First-principles data

## low-density amorphous InGaZnO4 (5.24 g/cm³), O atom (bonded to 1 In and 2 Ga; 2.99 Å from the defect) at interstitial H (charge -1; as H on metal; nearest metals In at 1.8 Å, In at 2.8 Å, Ga at 3.0 Å, Zn at 3.2 Å and In at 3.3 Å)
HSE06 on r2SCAN geometries results
remark: such values missed their lab check; a learned potential made the glass; usually not the lowest form at this charge; includes a lasting rearrangement of the glass
nuclear quadrupole coupling constant C_Q of ¹⁷O: 4.82 MHz